Calculations on Ce₂SeS (R-3m, no. 166) with HSE06 yield a calculated electronic band gap of 0.0 eV.

With r²SCAN+rVV10, we obtain for RbLiTiCl₆ (P312, no. 149) a mean Rb Bader volume of 28.4 Å^3, a mean Li Bader volume of 3.5 Å^3, a mean Ti Bader volume of 8.2 Å^3 and a mean Cl Bader volume of 31.7 Å^3.